Calculated properties

Task: estimate the ωB97X-D3(BJ) result for gaseous Si(iPr)3⁺ (singlet, cation of: triisopropylsilicon).
Answer: length of the shortest bond between central Si and ligand C 1.813 Å, max. central atom-ligand distance d(Si-C) 1.844 Å, smallest C–Si–C bond angle 119 ° and widest angle at silicon between two Si–C bonds 121 °

Q: What does ωB97X-D3(BJ) give for gaseous SiMe3(StBu)⁻ (doublet, in loosely held pieces, anion of: (tert-butanethiolato)trimethylsilane)?
A: The smallest Si–C separation is 1.901 Å and the Si–S interatomic distance is 2.044 Å.

Task: estimate the ωB97X-D3(BJ) result for gaseous Si(allyl)F3⁺ (doublet, cation of: (allyl)trifluorosilane).
Answer: length of the shortest bond between central Si and ligand C 1.942 Å, max. central atom-ligand distance d(Si-C) 3.499 Å, distance between the central Si atom and a coordinating F atom 1.561 Å, smallest F–Si–F bond angle 111 °, widest angle at silicon between two Si–F bonds 113 ° and smallest F-Si-allyl angle 85 degrees

Task: estimate the PBE0-D3(BJ) result for gaseous SiMe3(OiPr).
Answer: minimum Si-C distance from the central atom to a ligand 1.861 Å, largest Si-C separation between central Si and a ligand C 1.871 Å, interatomic distance between the central silicon atom and the oxygen atom of the ligand 1.653 Å, central Si atomic charge from intrinsic atomic orbitals 1.39 e and Bader charge of the central Si atom 2.97 e